DFT results

crystal & symmetry & method & result \\
\hline
thallium yttrium neptunium selenide (Tl$_{4}$Y$_{3}$NpSe$_{8}$) & R$\bar{3}$m, #166 & r2SCAN+rVV10 & average volume per atom 28.9 Å³ per atom \\
ThP$_{2}$N$_{4}$ & C2, #5 & r2SCAN meta-GGA & 2p orbital population per N atom (occupied states) 4.2; occupied N 2p band center relative to the valence band maximum -3.92 eV \\
PdGeTeS$_{2}$ & C2/m, #12 & r2SCAN+rVV10 & 4d orbital population per Pd atom (occupied states) 9.1; occupied Pd 4d band center relative to the valence band maximum -2.40 eV; 4s orbital population per Ge atom (occupied states) 1.3; occupied Ge 4s band center relative to the valence band maximum -9.89 eV; 4p orbital population per Ge atom (occupied states) 2.2; 5s orbital population per Te atom (occupied states) 1.8 \\
C$_{6}$H$_{16}$Cl$_{4}$MnN$_{2}$ & P2$_{1}$/m, #11 & r2SCAN+rVV10 & mean atoms-in-molecules (AIM) basin volume for N 8.5 Å^3; mean atoms-in-molecules (AIM) basin volume for H 5.1 Å^3; mean atoms-in-molecules (AIM) basin volume for Mn 13.1 Å^3; mean atoms-in-molecules (AIM) basin volume for C 8.3 Å^3; mean atoms-in-molecules (AIM) basin volume for Cl 32.0 Å^3 \\
C3H7N2NaO5 & P212121 & r2SCAN+rVV10 & 1s orbital population per H atom (occupied states) 0.6; occupied H 1s band center relative to the valence band maximum -5.59 eV \\
Au-Ga-Sn compound Au$_{4}$Ga$_{3}$Sn$_{3}$ & P3m1, #156 & r2SCAN meta-GGA & L* value 90; CIE a* 0.00; CIELAB b* (+ yellow, − blue) 0.00; chroma (C*$_{ab}$) 1 \\
Ba3Cu2Si4 & C2/m & r2SCAN meta-GGA & Ba-5d N(E$_{F}$) per eV per Ba atom 0.71; Cu-3d N(E$_{F}$) per eV per Cu atom 0.20; Si-3p N(E$_{F}$) per eV per Si atom 0.68 \\
Li$_{6}$CoOF$_{6}$ & C2/m, #12 & HSE06 hybrid DFT & max. abs. magnetic moment per Co atom (within atomic spheres) 2.57 μB \\
barium ytterbium tantalum oxide (Ba$_{3}$YbTa$_{2}$O$_{9}$) & P$\bar{3}$m1, #164 & r2SCAN meta-GGA & average Bader charge of Ba 1.58 e; average Bader charge of Yb 1.78 e; average Bader charge of Ta 2.91 e; average Bader charge of O -1.37 e \\
Mg-Zn-In compound Mg$_{4}$ZnIn$_{4}$ & I4/mmm, #139 & r2SCAN meta-GGA & theoretical bandgap 0.00 eV \\
Ba-Mg-Zn compound Ba$_{3}$Mg$_{9}$Zn$_{2}$ & Immm, #71 & r2SCAN meta-GGA & reflectivity for light of wavelength 450 nm 63 %; reflectivity for light of wavelength 550 nm 63 %; reflectivity for light of wavelength 633 nm 67 %; reflectivity for light of wavelength 650 nm 68 % \\
KNaSnS2 & C2/m & r2SCAN+rVV10 & mean atoms-in-molecules (AIM) basin volume for K 23.6 Å^3; mean atoms-in-molecules (AIM) basin volume for Na 9.5 Å^3; mean atoms-in-molecules (AIM) basin volume for Sn 35.6 Å^3; mean atoms-in-molecules (AIM) basin volume for S 34.9 Å^3 \\
ZnIn & Pm-3m & r2SCAN meta-GGA & formation enthalpy 0.17 eV atom⁻¹ \\
Sn$_{3}$Te$_{2}$Se & P$\bar{3}$m1, #164 & r2SCAN+rVV10 & interband imaginary permittivity ε″ at 0.5 eV 12; interband imaginary permittivity ε″ at 0.75 eV 23; interband imaginary permittivity ε″ at 1 eV 37; interband imaginary permittivity ε″ at 1.25 eV 50; interband imaginary permittivity ε″ at 1.5 eV 60; interband imaginary permittivity ε″ at 2 eV 49 \\
Sr-Au-In compound Sr$_{2}$AuIn & P4/mmm, #123 & r2SCAN meta-GGA & Sr-4d N(E$_{F}$) per eV per Sr atom 0.62; Au-5d N(E$_{F}$) per eV per Au atom 0.055; In-5s N(E$_{F}$) per eV per In atom 0.043; In-5p N(E$_{F}$) per eV per In atom 0.85 \\
cesium indium bromide (Cs$_{2}$In$_{2}$Br$_{5}$) & Ima2, #46 & r2SCAN+rVV10 & formation enthalpy -1.36 eV atom⁻¹ \\
Ni(N$_{2}$H$_{5}$)$_{2}$(SO$_{4}$)$_{2}$ & P$\bar{1}$, #2 & r2SCAN+U+rVV10 & total magnetic moment per atom 0.00 μ_B/atom \\
C$_{28}$H$_{26}$Cu$_{2}$N$_{6}$S$_{4}$ & P$\bar{1}$, #2 & r2SCAN+rVV10 & elastic modulus c$_{24}$ -1.8 GPa; elastic modulus c$_{25}$ -1.5 GPa; elastic modulus c$_{26}$ 5.3 GPa; elastic modulus c$_{34}$ -6.1 GPa; elastic modulus c$_{35}$ -9.5 GPa; elastic modulus c$_{36}$ 2.8 GPa \\
Gd2CF2 & P-3m1 & r2SCAN meta-GGA & mean atoms-in-molecules (AIM) basin volume for Gd 15.7 Å^3; mean atoms-in-molecules (AIM) basin volume for C 19.8 Å^3; mean atoms-in-molecules (AIM) basin volume for F 13.0 Å^3 \\
Cs2KMg2F7 & I4/mmm & r2SCAN meta-GGA & E(VB) − E(VB−1) 0.00 eV \\
barium indium germanide (BaIn$_{4}$Ge$_{2}$) & P4$_{2}$/mnm, #136 & r2SCAN meta-GGA & unscreened free-carrier plasma energy ħω_p 4.20 eV; minimum unscreened plasma energy over polarizations 3.64 eV; lowest plasmon energy ħω_pl 11.24 eV; negative of the ratio of the real to the imaginary part of the permittivity at 633 nm 0.81; solar absorptance α$_{s}$ (opaque) 26 %; T$_{lum}$ (film thickness 10 nm) 15 % \\
Ag$_{3}$(SO$_{4}$)Cl & P$\bar{4}$3m, #215 & r2SCAN meta-GGA & distance between the nearest sulfur and oxygen atoms 1.49 angstrom; distance between the nearest silver and chlorine atoms 2.60 angstrom \\
Ba-Ca-Au compound BaCa$_{4}$Au$_{4}$ & P4$_{2}$/n, #86 & r2SCAN meta-GGA & mean atoms-in-molecules (AIM) basin volume for Ba 35.5 Å^3; mean atoms-in-molecules (AIM) basin volume for Ca 16.5 Å^3; mean atoms-in-molecules (AIM) basin volume for Au 45.7 Å^3 \\
BaHfSi3O9 & P-6c2, no. 188 & r2SCAN meta-GGA & B$_{0}$ 112 GPa \\